Computed values

Within ωB97M-V//r²SCAN+rVV10, SiMe3Cl adsorbed on Si(111), with one H on each top Si atom (coverage 0.87 per nm², intact) (remark: not checked against measurements) is found to have an E$_{ads}$ (negative for stable adsorption) of -0.35 eV. NiO* on Ni(111) was studied in optB88-vdW//rev-vdW-DF2 (remark: the same calculation in rev-vdW-DF2 missed its lab check), where its adsorption energy (negative values indicate binding) equals -4.07 eV and its formation energy with Ni(s), H$_2$O(g) and H$_2$(g) as reference states equals 1.16 eV. O$_3$ on the fully Si–H terminated 4H-SiC(0001) surface (coverage 1.02 per nm², intact) was studied in RPBE-D3//r²SCAN+rVV10 (remark: not checked against measurements; at best metastable, as a reacted form is lower in r2SCAN+rVV10), where its E$_{ads}$ (negative for stable adsorption) equals -0.15 eV. Within rev-vdW-DF2//r²SCAN+rVV10, PH$_3$ adsorbate on a bare β-Ga$_2$O$_3$(010) slab (coverage 0.73 per nm², intact) (remark: not checked against measurements; the surface is metastable, as it has a lower form) is found to have an E$_{ads}$ (negative for stable adsorption) of -1.09 eV. Within HSE06-D3//r²SCAN+rVV10, GaEt3 adsorbed on amorphous Si3N4 with 4.3 NH2 and 4.3 NH per nm² (coverage 0.86 per nm², intact) (remark: not checked against measurements; one small patch, and a learned potential made the glass; the surface is metastable, as it has a lower form) is found to have an E$_{ads}$ (negative for stable adsorption) of -1.50 eV. Within rev-vdW-DF2, trifluoroacetylacetone (enol) adsorbed on bare Ru(0001) (coverage 0.99 per nm², intact) (remark: the same calculation in r2SCAN+rVV10 missed its lab check) is found to have an E$_{ads}$ (negative for stable adsorption) of -2.07 eV. SF$_6$ on AlN(0001) terminated by a 3:1 mix of NH$_2$ and NH$_3$ on the top Al atoms (coverage 1.00 per nm², intact) was studied in HSE06-D3//r²SCAN+rVV10 (remark: not checked against measurements; the slab has an unscreened polarization field), where its E$_{ads}$ (negative for stable adsorption) equals -0.21 eV. Within r²SCAN+rVV10//rev-vdW-DF2, AlHBr2 adsorbed on Al-terminated Al3Ta(110) (remark: the same calculation in rev-vdW-DF2 missed its lab check) is found to have an adsorption energy (negative values indicate binding) of -2.55 eV and a formation energy with Al(s), HBr(g) and H$_2$(g) as reference states of -4.22 eV. Within vdW-DF2, HF adsorbed on Mo(110)-(2×1)-O with 0.5 ML O in threefold hollows (coverage 0.89 per nm², intact) (remark: not checked against measurements; at best metastable, as a reacted form is lower in r2SCAN+rVV10) is found to have an E$_{ads}$ (negative for stable adsorption) of -0.36 eV. Within RPBE-D3//r²SCAN+rVV10, acetone adsorbed on amorphous Al2O3 with 7.2 OH per nm² (coverage 0.90 per nm², intact) (remark: not checked against measurements; one small patch, and a learned potential made the glass; the surface is metastable, as it has a lower form) is found to have an E$_{ads}$ (negative for stable adsorption) of -0.97 eV. MeSO3H adsorbed on hydroxylated monoclinic HfO2(-111), with 2.3 terminal OH and 2.3 bridging OH per nm² (coverage 0.76 per nm², intact) was studied in rev-vdW-DF2//r²SCAN+rVV10 (remark: not checked against measurements; at best metastable, as a reacted form is lower in r2SCAN+rVV10), where its E$_{ads}$ (negative for stable adsorption) equals -1.27 eV. HF adsorbed on an amorphous SiO$_2$ surface carrying 4.1 F per nm² (coverage 0.69 per nm², intact) was studied in r²SCAN+rVV10 (remark: not checked against measurements; one small patch, and a learned potential made the glass; the surface is metastable, as it has a lower form), where its E$_{ads}$ (negative for stable adsorption) equals -0.41 eV.